monoclinic yttrium niobate (P2/c, monoclinic), neutral V_Nb, 24 atoms per supercell, pure elements as reference
functional: DFT (PBEsol)
formation energy: 17.20 eV

KBBF (Be₂KBO₃F₂), neutral V_Be, 36 atoms per supercell, pure elements as reference
functional: SevenNet-0 (machine-learned potential)
formation energy: 9.25 eV

monoclinic Zr₆CN₅ (P2/m, monoclinic), neutral V_Zr (site 1 of 4), 24 atoms per supercell, pure elements as reference
functional: SevenNet-l3i5 (machine-learned potential)
formation energy: 3.34 eV

monoclinic Zn₂Hg₂CdTe₅ (Cm, monoclinic), neutral V_Zn (site 1 of 2), 30 atoms per supercell, pure elements as reference
functional: PET-OMat-S (machine-learned potential)
formation energy: 1.95 eV

aluminum, neutral Cᵢ, 36 atoms per supercell, pure elements as reference
functional: PET-OMat-S (machine-learned potential)
formation energy: 1.12 eV

trigonal Si₄Ge₃Sn (P3m1, trigonal), neutral Si_Sn, 32 atoms per supercell, pure elements as reference
functional: optB86b-vdW
remark: doubtful: it includes the strain energy of another functional's geometry
formation energy: -0.59 eV

monoclinic FeKSe₂ (C2/c, monoclinic), neutral V_K, 32 atoms per supercell, pure elements as reference
functional: DFT (r2SCAN)
formation energy: 3.29 eV

orthorhombic AlB₂N₃ (Cmc2₁, orthorhombic), neutral V_Al, 48 atoms per supercell, pure elements as reference
functional: DFT (PBE)
formation energy: 5.80 eV

monoclinic Sn₄Se₅S₃ (Cm, monoclinic), neutral Se_Sn (next to 3 S and 3 Se), 24 atoms per supercell, pure elements as reference
functional: DFT (r2SCAN)
formation energy: 2.30 eV

K2NiF4 (Fmmm), neutral H interstitial, 28-atom cell, from the pure elements
functional: DFT (PBEsol)
formation energy: 1.59 eV

rhombohedral ZnHgSeTe (R3m, rhombohedral), neutral Se_Hg, 28 atoms per supercell, pure elements as reference
functional: DFT-LDA
remark: doubtful
formation energy: 1.10 eV

cubic NiMoSi (F4̄3m, cubic), neutral V_Ni, 24 atoms per supercell, pure elements as reference
functional: DFT-LDA
remark: doubtful: it includes the strain energy of another functional's geometry
formation energy: -1.31 eV

Ba2Li2CS (P-6m2), neutral S vacancy, 24-atom cell, from the pure elements
functional: DFT (PBEsol)
formation energy: 4.58 eV

monoclinic copper diphosphide (P2₁/c, monoclinic), neutral V_P (5-fold site), P-rich limit, 24-atom supercell
functional: DFT (PBEsol)
formation energy: 2.33 eV

cubic sodium hexafluorobismuthate (Fm3̄m, cubic), neutral Biᵢ, 32 atoms per supercell, pure elements as reference
functional: DFT (r2SCAN)
remark: doubtful
formation energy: -3.26 eV

AlGaP2 (P-4m2), neutral Al-on-Ga antisite, 32-atom cell, from the pure elements
functional: DFT (PBEsol)
formation energy: -0.35 eV